| compound | space group | system | functional | remark | result |
|---|---|---|---|---|---|
| amorphous InGaZnO4 | - | O atom (bonded to 4 In; 2.43 Å from the defect) at an O vacancy (charge +2; the missing O was bonded to 3 In and 1 Zn; nearest metals In at 2.1 Å, Zn at 2.2 Å, In at 2.4 Å, In at 2.9 Å and Ga at 3.0 Å) | LAK on r2SCAN geometries | such values missed their lab check; a learned potential made the glass | ¹⁷O QCC (C_Q) -2.23 MHz |
| Ru | P6_3/mmc | shear plane (10-10), shear direction [-12-10], remaining stresses zero | RPBE | not checked against measurements; in r2SCAN an instability sets in before the peak | shear strain (engineering) at peak stress 17.5 % |
| amorphous In-Zn mixed oxide with a molar In-to-Zn ratio of 5:1 | - | O atom (bonded to 4 In; 3.04 Å from the defect) at interstitial H (charge -1; as a hydroxyl; nearest metals In at 2.7 Å, In at 2.8 Å, In at 2.8 Å, In at 2.8 Å and In at 2.9 Å) | r²SCAN | not checked against measurements; a learned potential made the glass; metals trap two of the electrons, and in HSE06 such forms are almost never as stable as charge +1; includes a lasting rearrangement of the glass; without the cell's charged background, about 0.2 eV higher per unit of positive charge; with the core hole its sign may differ | initial-state O 1s core-level binding energy shift relative to the O average in the defect-free film 0.22 eV; O 1s binding energy shift in the initial-state approximation, relative to the same atom without the defect -0.15 eV |
| (101) surface of α-cristobalite SiO2 with a single-silanol density of 4.9 nm⁻² | - | etch step (*O)SiF3 + COF2(g) → *OCOF + SiF4(g) (COF2 breaking the last Si-O back bond; once the site has reacted with 2 HF), simulation box with 1.63 nm² in-plane area | HSE06-D3(BJ)//r2SCAN+rVV10 | - | theoretical thin-slab bandgap (before the etch step, surface states included) 7.73 eV; highest occupied orbital energy of the initial slab on the absolute vacuum scale -9.20 eV; lowest unoccupied level of the slab relative to the vacuum level before reaction -1.47 eV; theoretical HOMO–LUMO gap of the thin slab at the transition state, including surface states 7.25 eV; theoretical HOMO–LUMO gap of the thin slab after the step (including surface states, any gaseous product removed) 7.72 eV; E_HOMO of the reacted slab (E_vac = 0, any gas product removed) -9.13 eV |
| hydroxylated α-Al2O3 (0001) facet with bridge-bonded OH at a surface concentration of 15.3/nm² | - | surface O atom (bonded to 2 Al, and to Ti of the adsorbate; accepting an H bond from O; level with the adsorbate-free surface's top heavy atom) beside the adsorbed product of the step O-H* + O-TiCl3* → (O)2TiCl2* + HCl (earlier: TiCl4 binds at O-H and loses Cl as HCl), coverage 0.73 × 10¹⁴ cm⁻² | r2SCAN ΔSCF on r2SCAN+rVV10 geometries | its lab check passed, but had no case like this; the product may have lower forms | BE(O 1s) relative to E_vac of the surface prior to adsorption (single-line experimental calibration) 534.39 eV; XPS chemical shift of O 1s from the substrate component 0.15 eV; initial-state component of the O 1s binding energy shift with respect to the substrate line 0.59 eV; O 1s final-state shift vs. the substrate line -0.44 eV |
| isolated system of one neutral helium atom and one neutral iodine atom | - | lowest-energy state found, zero impact parameter, as a function of c.m. collision energy | scalar-relativistic Hartree-Fock | not checked against measurements | minimum approach distance at an energy of 1 eV 2.048 Å; minimum approach distance at an energy of 3 eV 1.681 Å; minimum approach distance at an energy of 10 eV 1.285 Å; minimum approach distance at an energy of 30 eV 0.977 Å; minimum approach distance at an energy of 100 eV 0.703 Å; minimum approach distance at an energy of 300 eV 0.4758 Å |
| Sn-substituted α-PbO2-type TiO2 (2 Sn_Ti per 8 f.u.) | - | single quasirandom configuration, fully relaxed at zero pressure | DFT-LDA | the same calculation in r2SCAN+rVV10 missed its lab check; these methods wrongly put other TiO2 phases below rutile; the α-PbO2-type cell's phonons weren't tested | relative energy (rutile = 0) -42.0 meV per formula unit |
| V_O in a-In-Ga-Zn-O (In:Ga:Zn = 2:1:2) | - | averaged across sites | HISS | a learned potential made the glass; not checked against measurements; leaves out sites that trap nothing, so probably too deep for the whole film; some of its traps are shallow in r2SCAN, and may ionise in a larger cell | (+2/0) defect level below the bottom of the conduction band -0.02 eV; E_CBM − ε(+2/0), with any energy-lowering hop made in each charge state -0.16 eV; +2/0 transition level below the conduction band, with both charges kept at one site 0.31 eV |
| bond scission of adsorbed CH2C(O)CH2O that gives CH2C(CH2)O* and O* on copper (111) | - | - | rev-vdW-DF2 | this method missed its lab check | intrinsic activation energy of the surface step, from the adsorbed reactant 1.03 eV |
| slab of Si(111) whose top-layer atoms are each capped with one H | - | etch step (*Si)GeH(OH)2 + HF(g) + H2O(g) → *SiH + GeHF(OH)2(g) + H2O(g) (HF breaking the last Ge-Si back bond, with H2O as the proton's relay), simulation box with 1.15 nm² in-plane area | HSE06-D3(BJ)//r2SCAN+rVV10 with a ωB97M-V cluster correction | r2SCAN+rVV10 missed its lab check on barriers | barrier height ΔE‡ above the adsorbed pre-reaction complex 2.02 eV; transition state energy E_TS referenced to the free reactants 1.01 eV; backward barrier from the surface-bound products 1.92 eV; effective barrier (largest energy rise from an earlier to a later state along the pathway, including desorption) 2.04 eV |
| polar orthorhombic (Pca21) ZrO2 with Mg on 3.12% of the cation sites and Mo on 3.12% of the cation sites | - | zero pressure, one Zr30MgMoO64 SQS | r2SCAN+rVV10 | - | one third of the trace of the static dielectric tensor at fixed strain 26.6; static dielectric constant along the long a axis at fixed strain 22.2; ε_22(0), electronic plus ionic, at fixed strain 28.0; clamped static relative permittivity along the polar axis c 29.6 |
| gaseous SnF2⁺ | - | doublet, cation of: tin difluoride | ωB97X-D3(BJ) | - | centre-to-ligand Sn–F distance 1.871 Å; θ(F–Sn–F) 117 degrees |
| B31 NiSi | - | oxygen hopping between interstitial positions, path: the lowest for long-range travel along one line | r²SCAN | a rival form or path lies close; not checked against measurements | lowest principal value of the migration dipole tensor, P_saddle − ⟨P_ground⟩ with the ground state averaged over its orientations (positive when it dilates the lattice) -7.6 eV; second-largest eigenvalue of the migration dipole tensor P_sad − ⟨P_gs⟩, ground state averaged over its orientations, positive sign for dilation -1.0 eV; largest principal value of the saddle-point elastic dipole tensor relative to the orientationally averaged ground-state dipole tensor (positive for lattice expansion) 5.0 eV |
| gaseous MoF4Cl | - | name: chlorotetrafluoromolybdenum | B2GP-PLYP-D3(BJ)//ωB97X-D3(BJ) | not checked against measurements | vertical ionization potential 9.81 eV; adiabatic IP 9.62 eV; EA_vert 2.59 eV; adiabatic electron affinity 3.53 eV; anion vertical electron detachment energy (VEDE) 4.01 eV |
| electron-impact ion-pair formation from gas-phase NbF3Cl2 giving NbF2Cl2⁺ and F⁻ | - | - | PBE0-D3(BJ)//ωB97X-D3(BJ) | not checked against measurements | thermodynamic threshold energy at 0 K 9.55 eV |
| transition state of the gas-phase ligand exchange Ni(CH2CHCH2)Cp + SiH2Cl2 → NiCpCl + SiH2ClCH2CHCH2 | - | via the spin-singlet route | ωB97X-D3(BJ) | spin-contaminated | imaginary frequency ν‡ (absolute value) 123 cm⁻¹; d(Ni–Si) of the additional bond between the reactants 2.33 Å; Mayer bond order of the additional Ni–Si bond between the two reactants 0.42; overall charge on the first reactant's atoms by Hirshfeld (stockholder) partitioning 0.26 e; magnitude of the net spin population on the first reactant's atoms 0.03 |
| reaction cyclo[CH2CH2CHCHCH]* → CpH* + H* on Sc/Si-terminated ScSi(010) (axes c < a < b) | - | - | optB88-vdW//rev-vdW-DF2 | the same calculation in rev-vdW-DF2 missed its lab check; the barrier may be too low, as DFT didn't follow the whole path | intrinsic activation energy of the surface step, from the adsorbed reactant 0.83 eV |
| the first transition state in the aqueous cleavage of the Si-N bond of Si(NH2)(OH)2-N(SiH3)2 (a cluster model of silicon nitride) by HF | - | 3 further explicit waters, etchant at 1 mol/L, associative path; at this point: Si-F forms | ωB97M-V/SMD//B3LYP-D4 | - | Si(central)–N(leaving) Wiberg index 0.70; IAO charge on the central Si atom 1.85 e; partial charge on the leaving nitrogen from intrinsic atomic orbital analysis -1.34 e; Wiberg bond order of the Si–F bond being formed 0.20 |
| short-circuited RhAl/KNbO3/RhAl (001) heterostructure with Rh-terminated RhAl and with KNbO3 in the tetragonal P4mm phase | - | 17-cation-layer film, KO termination, CsCl-structured RhAl strained to the film lattice, abrupt monodomain model, polarization pointing from the first layer to the last | r2SCAN+rVV10 | not checked against measurements; the electrode is strained by up to 5.6% | DOS at the Fermi level in cation layer 1 0.049 per eV per cation; DOS at the Fermi level in cation layer 2 0.011 per eV per cation; DOS at the Fermi level in cation layer 3 0.00047 per eV per cation; DOS at the Fermi level in cation layer 4 0.00066 per eV per cation; DOS at the Fermi level in cation layer 5 7.3e-06 per eV per cation; DOS at the Fermi level in cation layer 6 6.7e-05 per eV per cation |
| SiMe3(OH) adsorbed on bare TiN(100) | - | coverage 0.86 per nm², intact | r2SCAN+rVV10 | - | energy cost of deforming the surface to its adsorbed geometry 0.05 eV; adsorbate deformation energy 0.07 eV; interaction energy of the deformed adsorbate and surface -1.18 eV; non-local van der Waals contribution to the adsorption energy -0.43 eV |
| gas-phase reaction MoF5Cl → MoF5 + Cl | - | - | PBE0-D3(BJ) | - | bond dissociation enthalpy at 298 K 201.1 kJ mol⁻¹; entropy of reaction at 298 K and 1 bar 153 J/(mol K) |
| gas-phase reaction SiMe2Cl2 + NH3 → SiMe2Cl(NH2) + HCl | - | - | PBE0-D3(BJ) | not checked against measurements; the saddle lies below the separated products; the barrier from the reactants' complex may be much higher | apparent enthalpy barrier of the single step at 298 K, relative to infinitely separated reactants 35.2 kJ mol⁻¹; entropy change from separated reactants to the transition state of one step (298 K, 1 bar) -147 J/(mol K) |
| elementary step CH2CH* + * → CH2C* + H* on C54-TiSi2(111) with Si termination | - | - | harmonic transition-state theory on r2SCAN+rVV10//rev-vdW-DF2 | the same calculation in rev-vdW-DF2 missed its lab check on barriers | decadic logarithm of the forward rate coefficient in s⁻¹ at 200 °C 0.5; decadic logarithm of the forward rate coefficient in s⁻¹ at 300 °C 2.8; decadic logarithm of the forward rate coefficient in s⁻¹ at 400 °C 4.3; log10 of the reverse rate coefficient in s⁻¹ per surface site at 300 °C, for unit coverages of the reacting species 5.4 |
| Si42C10O64 model of amorphous silicon oxycarbide containing 9 at.% carbon and no hydrogen | - | one NH3 molecule, at the TS, bottleneck of one cell, ring = 9 Si + 9 O, d(bottleneck center–nearest atom) = 2.39 Å in the unperturbed host, guest–host d_min = 2.17 Å for H···O | r2SCAN+rVV10 | the glass is a bond-switching model; for the intact gas, which may also react with the glass | harmonic wavenumber ν̃ of the 7th highest guest mode in a rigid glass matrix 570 cm⁻¹; harmonic wavenumber ν̃ of the 8th highest guest mode in a rigid glass matrix 470 cm⁻¹; harmonic wavenumber ν̃ of the 9th highest guest mode in a rigid glass matrix 320 cm⁻¹; harmonic wavenumber ν̃ of the 10th highest guest mode in a rigid glass matrix 190 cm⁻¹; harmonic wavenumber ν̃ of the 11th highest guest mode in a rigid glass matrix 160 cm⁻¹ |
| Al–Me-amd bond scission in Al(Me-amd)Cl2* to AlCl2* + Me-amd* on the Al/Sc-terminated Al3Sc(111) slab | - | Me-amd: N,N'-dimethylacetamidinate | rev-vdW-DF2 | this method missed its lab check; a pose with a barely broken bond is lower | intrinsic activation energy of the surface step, from the adsorbed reactant 0.34 eV |
| one Hf adatom on free-standing monolayer h-BN with a four-atom hole (one N and its three neighbours) whose 6 rim atoms each carry one H | - | - | HSE06+rVV10 on r2SCAN+rVV10 geometries | the same calculation in r2SCAN+rVV10 missed its lab check | saddle-point energy for passing through, measured from the free-atom limit 0.44 eV; energy relative to an adatom on the pristine sheet at the transition state for passing through 1.22 eV |
| the aqueous cleavage of the B-N bond of B(OH)2-NHBH2 (a cluster model of boron nitride) by HF with H3O⁺ | - | 3 further explicit waters, etchant at 1 mol/L, its parts already together, an alternative to the lowest path found, associative path | ωB97M-V/C-PCM//B3LYP-D4 | this method missed its lab check | ΔG‡(25 °C, largest rise from reactants or any earlier minimum) 70.2 kJ mol⁻¹ |
| PF3 adlayer on the Al/Ni-terminated NiAl(110) surface | - | slab area 0.94 × 10⁻¹⁴ cm² per cell | RPBE//rev-vdW-DF2 | not checked against measurements; the surface itself rearranges; a forced packing, past saturation | average chemisorption or physisorption energy per adsorbate at 6.4 per nm², negative if bound 0.43 eV |
| Al-substituted CaTiO3 perovskite (2 Al replacing Ti, 1 O vacancy, 8-f.u. cell) | - | lowest-energy configuration found, zero stress, space group P1 | GGA-PBEsol | not checked against measurements | lowest zone-center optical phonon frequency of the 39-atom cell without LO-TO splitting 52 cm⁻¹; highest Γ-point optical phonon frequency (39-atom cell, without LO-TO splitting) 891 cm⁻¹ |
| bond scission of adsorbed CH2CHC(O)CHCHCHC that gives CH2CHC(O)CHCCHC* and H* on nickel (111) | - | - | r2SCAN+rVV10//rev-vdW-DF2 | not checked against measurements; close to its periodic image, so may depend on the cell's size | energy of reaction with all species adsorbed separately 0.21 eV |
| CH3CH(CH3)NC(CH3)N(ads) → CH3CH(CH3)NCCH3(ads) + N(ads) on Al-terminated θ-phase CuAl2(001) | - | - | harmonic transition-state theory on rev-vdW-DF2 | this method missed its lab check on barriers | decadic logarithm of the forward rate coefficient in s⁻¹ at 200 °C 2.7; decadic logarithm of the forward rate coefficient in s⁻¹ at 300 °C 4.4; decadic logarithm of the forward rate coefficient in s⁻¹ at 400 °C 5.5; log10 of the reverse rate coefficient in s⁻¹ per surface site at 300 °C, for unit coverages of the reacting species 5.1 |
| S substituting for Al at the coincidence interface of Al-terminated θ-CuAl2(001) with O-terminated α-quartz SiO2(0001) | - | substituting for Al 0.4 Å from the interface plane, one solute atom per 1.08 nm², matched at 3:5 surface cells, rotated by 15°, SiO2 strained by 3.5% and -0.4% | r²SCAN | not checked against measurements; an idealized interface, with no sites tried inside the SiO2; the partner has distorted; the solute relaxes over 1 Å off that site | segregation energy relative to a substitutional site in bulk CuAl2 (negative = favorable segregation) -1.32 eV |